{"compound": "HfSiO4", "space_group": "I41/amd", "system": "Y on Hf's site, charge 0, spin 1/2, about C1 symmetry, nucleus: Y with 8 O at 2.21 to 2.39 Å, part of the defect, 4.8 Å from the atom with the most spin", "method": "HSE06", "remark": "the defect's images may have set the spin's place", "Voronoi spin population of the atom [electrons]": 0.002, "p-orbital spin population in the atom's PAW sphere [electrons]": 0.003, "d-projected spin magnetization within the atom's PAW sphere [electrons]": 0.001}
{"compound": "P6_3mc ZnO with a substitutional Cd_Zn concentration of 5.9×10²⁰ cm⁻³ (1.39% of Zn sites)", "system": "periodic array of neutral dopants, at the undoped r2SCAN lattice, site symmetry 3m", "method": "r2SCAN", "remark": "not checked against measurements", "average Cd nearest-neighbor distance [Å]": 2.161, "shortest distance from Cd to an atom in its first coordination shell [Å]": 2.156, "max. Cd NN distance [Å]": 2.176, "shift of Cd away from its nominal lattice site [Å]": 0.01, "average nearest-neighbor distance of the replaced atom in the undoped crystal [Å]": 1.973}